Calculated properties

At the DD-r²SCAN level, S(O) in α-quartz GeO2 (P3121) (lowest-energy configuration for each charge state) (remark: not checked against measurements) shows a defect relaxation volume for q = 0 of 18.7 Å3, a biaxial strain coefficient of the formation energy, (001) plane, tensile strain positive, charge state q = 0 of -67 meV/%, a strain derivative of the defect formation energy for uniaxial stress along [100] (tensile strain positive), charge state 0, minimum over defect orientations of -52 meV/% and a strain sensitivity of the defect formation energy under [100] uniaxial tensile stress, signed maximum over orientations (q = 0) of -9 meV/%.

At the HSE06-D3(BJ)//r²SCAN+rVV10 with a ωB97M-V cluster correction level, the reaction Al-O-H* + Zr(NMe2)4 → Al-O-Zr(NMe2)3* + HNMe2 (next cycle's ligand exchange; following O-H* + AlMe3 → O-AlMe2* + CH4 and then O-AlMe2* + H2O → O-AlMe(OH)* + CH4 and then O-AlMe(OH)* + H2O → O-Al(OH)2* + CH4; the grafted Al is bonded to one O and one OH of the surface) on α-cristobalite SiO2(101) with 4.9 single silanols per nm² (1.63 nm² cell) (remark: not checked against measurements; includes a rearrangement of the surface; the starting surface has a lower form) shows a reactant adsorption energy (negative if bound) of -2.38 eV.

According to RPBE on r²SCAN geometries, Mo migration by the vacancy mechanism in RhSi (Pnma) (on Rh's site, paired with a vacancy of Rh, axes b < a < c) (remark: not checked against measurements; an upper bound; activation energies built on it missed their lab check) has an E_m along [010] of 2.55 eV, an upper limit of the migration energy within the (001) plane of 2.67 eV, an upper bound on the 3D migration barrier of 3.31 eV and a highest saddle-point energy for solute jumps, relative to the most stable solute–vacancy pair of 2.55 eV.

At the PBEsol ΔSCF on r²SCAN+rVV10 geometries level, a Ti atom (bonded to 4 Cl, and to 2 O of the surface) of intact adsorbed TiCl4 on monoclinic ZrO2(-111) hydroxylated to 4.5 bridged OH groups/nm² (0.75 nm⁻² coverage) (remark: its lab check passed, but had no case like this; its calibration, in a metal, may not carry over; a bond of the surface opens; less sure, as electrons probably drifted into a level that the hole pulls down; less sure for a transition metal in a compound) shows a Ti 2p3/2 BE (vs. E_vac of the adsorbate-free surface, one-point calibration to experiment) of 462.33 eV.

According to HSE06, the Mg(Si)-Si(C) complex in 4H-SiC (4H polytype, charge +1, spin 1/2, on the hexagonal site of Si and the quasi-cubic site of C, about Cs symmetry, nucleus: C with 4 Si at 1.86 to 1.90 Å, 3.44 Å from the atom with the most spin, mean of 2 alike) (remark: this charge is never the stable one) has a ¹³C Fermi contact term a of 6.86 MHz, an anisotropic ¹³C HFC A_aniso (A∥ = A_iso + 2A_aniso) of 2.40 MHz, a net spin within the atom's Voronoi cell of 0.020 electrons, a s-projected spin magnetization within the atom's PAW sphere of 0.001 electrons and a local p-channel spin population (PAW-sphere projection) of 0.011 electrons.

At the r²SCAN+rVV10 level, the reaction O-H* + Hf(NEtMe)4 → O-Hf(NEtMe)3* + HNEtMe (first ligand exchange) on chlorinated α-Al2O3 (0001) surface with 5.1 terminal Cl and 5.1 bridging OH groups per square nanometre (A = 1.37 nm² per surface cell) (remark: this method missed its lab check on barriers; other bonds change too; the path ends above the lowest product, and the step's own rise may be far lower) shows an E_a,overall incl. desorption (largest energy increase from any state to a later one) of 2.60 eV.

According to DD-r²SCAN, the S(As)-H(i) complex in zincblende GaAs (μ_tot(q = +2) = 0 μB, μ_tot(q = +1) = 1 μB, q = +1 in a metastable atomic configuration) (remark: one charge is never the lowest (negative U); the pair isn't bound at some charges; such values missed their lab check) has a PL FWHM (0 K, hole capture, initial charge +1) of 0.20 eV.

According to optB88-vdW on rev-vdW-DF2 geometries, an ordered monolayer of the thiol C6H6S (R-SH → RS* + H*, R = phenyl, H* on a surface anion) on clean β-Ga2O3(010) (areal density 4.37 nm⁻², 3-molecule supercell) (remark: this kind of calculation missed its lab check; such changes were mostly too negative) has a surface-dipole contribution to the work function change on coating (vacuum-level step, no band bending) of -1.26 eV.

At the DD-PBE0 on HSE06 geometries level, the Lu(Hf)-W(Hf) complex in baddeleyite-type HfO2 (charge 0, spin 1/2, about C1 symmetry, nucleus: O with 1 W at 1.92 Å, 1 Hf at 2.10 Å and 1 Lu at 2.32 Å, 1.92 Å from the atom with the most spin) shows a ¹⁷O isotropic hyperfine coupling constant of 0.56 MHz, an anisotropic ¹⁷O hyperfine coupling constant b (A∥ = a + 2b) of -7.07 MHz, a ¹⁷O nuclear quadrupole coupling e²Qq/h of -3.00 MHz and a net spin within the atom's Voronoi cell of 0.042 electrons.

At the RPBE//rev-vdW-DF2 level, the splitting of adsorbed O2 into 2 adsorbed oxygen atoms on the iridium (111) surface carrying 1.9 cyclopentadienyl groups per square nanometer (in-plane cell area 1.61 nm²) (remark: the layer has a lower arrangement that the search missed; the clean surface's cell may differ in width) shows a transition-state energy relative to that on the clean surface, both referenced to the gas phase of -0.12 eV.

At the PBE0-D4//rev-vdW-DF2 level, solid Bi(C3H5O)3 (C3H5O has SMILES C=CC[O-]) (molecules joined by long bonds, space group P-1, 8 formula units per primitive cell, an ordered model of a disordered crystal) (remark: the same calculation in rev-vdW-DF2 missed its lab check on differences between like compounds) shows a vibrationless sublimation energy Δ_subE at 0 K of 165.0 kJ mol⁻¹, a sublimation enthalpy at 298 K from the static energy with a −2RT correction of 160.0 kJ mol⁻¹ and a D4 vdW part of the vibrationless sublimation energy of 109.3 kJ mol⁻¹.

At the HSE06 level, the Ge(Si)-Te(Si) complex in c-Si (N↑ − N↓ equivalent to 0 μB at q = +2 and 1 μB at q = +1) (remark: such values missed their lab check) shows a lattice relaxation energy in charge state +2, starting from the relaxed structure of charge state +1 of 0.03 eV, a S_HR in charge state +2, from the geometry of charge state +1 of 0.80, an effective vibrational quantum ħΩ at charge +2 along the generalized coordinate Q between charge states +2 and +1 of 33 meV, a lattice relaxation energy in charge state +1, starting from the relaxed structure of charge state +2 of 0.02 eV, a S_HR in charge state +1, from the geometry of charge state +2 of 0.78 and an effective vibrational quantum ħΩ at charge +1 along the generalized coordinate Q between charge states +2 and +1 of 32 meV.

According to RPBE on r²SCAN geometries, Cr(Ti) in TiSi2 (Fddd) (chemical potentials bounded by the elemental phases or spontaneous vacancy formation, competing compounds not considered) (remark: not checked against measurements) has a dissolution energy of Cr from bulk Cr (Ti-rich) of 0.93 eV and a dissolution energy of Cr from bulk Cr (Si-rich) of -0.62 eV.

According to HSE06 on r²SCAN+rVV10 geometries, As-substituted γ-InSe (R3m, 3.12% As on the Se site, 5.3×10²⁰ cm⁻³) (no SOC, bulk layered, periodic neutral dopants at the undoped r2SCAN+rVV10 lattice constants, 3m site beside 3 In, lower half of the layer in z) (remark: not checked against measurements) has a computed host E_g without dopants of 1.118 eV.

At the r²SCAN on HSE06 geometries level, the Mg(Si)-P(Si) complex in β-Si3N4 (P63/m) (charge 0, spin 1/2, about C1 symmetry, nucleus: N with 2 Si at 1.74 Å and 1 Mg at 2.00 Å, with the most spin) shows a ¹⁴N quadrupole coupling constant e²qQ/h of 4.54 MHz and a net spin within the atom's Voronoi cell of 0.688 electrons.

At the optB88-vdW//rev-vdW-DF2 level, the step Si2H6* + F* -> SiH3SiH2* + HF* on Si-terminated tetragonal MoSi2(112) at 14.5 F per nm² precoverage (in-plane cell area 1.24 nm²) (remark: the same calculation in rev-vdW-DF2 missed its lab check on clean surfaces' barriers; the layer has a lower arrangement that the search missed; the barrier may be too high, as the path starts above the reactants' lowest state; the surface itself rearranges; the layer rearranges into a higher form than its reference, and a lower one may exist; may include a further rebuilding of the surface) shows a transition-state energy relative to that on the clean surface, both referenced to the gas phase of 1.42 eV.